Computed values

amorphous InGaZnO4 (cooled at 3 K/ps), O atom (bonded to 2 In and 2 Ga; to 1 In, 2 Ga and 1 Zn without the defect; 3.91 Å from the defect) at interstitial H (charge +1; as a hydroxyl; nearest metals In at 2.3 Å, Zn at 2.4 Å, Zn at 2.4 Å, Ga at 2.7 Å and In at 2.8 Å) / HSE06 on r2SCAN geometries (remark: such values missed their lab check; a learned potential made the glass; includes a lasting rearrangement of the glass) / ¹⁷O NMR quadrupolar coupling parameter C_Q -4.72 MHz